DFT results

1. Dy2Co(SO4)2(TeO3)2 in P-1, (001) surface, ending in Dy over O, from the bulk band edges: HSE06 hybrid DFT (remark: 4f levels left out) ionization potential (IP) 7.5 eV
2. Ti4TaC5 (001) in I4/m, Ti4TaC5 termination above Ti4TaC5: r2SCAN meta-GGA surface energy 1.7 J m-2
3. ZrS3 in Cmcm, S vacancy (V_S), site 8g at 0.2 0.91 0.25, in the growth that favours it most: r2SCAN+rVV10 with HSE06 band edges formation energy in the 0 charge state with the Fermi level at the valence band maximum 0.28 eV
4. beta-SiC, H interstitial (H_i), in the growth that favours it most: r2SCAN with HSE06 band edges formation energy in the +1 charge state with the Fermi level at the valence band maximum 1.29 eV, formation energy in the -1 charge state with the Fermi level at the valence band maximum 4.90 eV
5. Bi2O2(SeO4) in Ccce, C on O's site, site 16i at 0.16 0.18 0.41: HSE06 hybrid DFT (2+/+) CTL above the VBM 1.79 eV, (2+/+) CTL below the CBM 1.74 eV, (+/0) CTL above the VBM 2.09 eV, (+/0) CTL below the CBM 1.44 eV
6. Ga2Te3 in Cc, Te vacancy (V_Te), site 4a at 0.13 0.42 0.36, in the growth that favours it most: r2SCAN+rVV10 with HSE06 band edges formation energy in the 0 charge state with the Fermi level at the valence band maximum 1.19 eV, formation energy in the -1 charge state with the Fermi level at the valence band maximum 2.10 eV, formation energy in the -2 charge state with the Fermi level at the valence band maximum 3.06 eV
7. CoSn2 (110) in I4/mcm, half a plane of Sn termination above Sn: r2SCAN meta-GGA surface energy 0.7 J m-2
8. monoclinic LaSc3(BO3)4 (11-1) in C2/c, 3 O termination above ScO: r2SCAN meta-GGA occupied surface-state energy referenced to the valence band top 0.48 eV, lowest empty surface level below the bottom of the conduction band 0.11 eV, direction-averaged surface stress (tensile positive) 1.3 N/m
9. LaAu3In4 (100) in P4/mmm, half a plane of Au2In2 termination above LaAuIn2: r2SCAN meta-GGA surface energy 0.9 J m-2
10. BaNb7O9 in P4/mmm, dilute Cu dopant: r2SCAN meta-GGA (remark: it replaces Nb) dissolution enthalpy under solute-saturated conditions 2.21 eV, solute relaxation volume -2.6 Å³ per solute atom
11. Ba2SrAs4 in Fdd2, Se atom occupying an As lattice site (Se_As), site 16b at 0.09 0.33 1.0: DD-RSH-CAM (+/0) CTL above the VBM 0.61 eV, (+/0) CTL below the CBM 0.65 eV, (0/−) CTL above the VBM 0.83 eV, (0/−) CTL below the CBM 0.43 eV
12. Ag2CuFeF7 (001) in C2/c, half a plane of F termination above F and F, from the bulk band edges: r2SCAN+U electron affinity 5.5 eV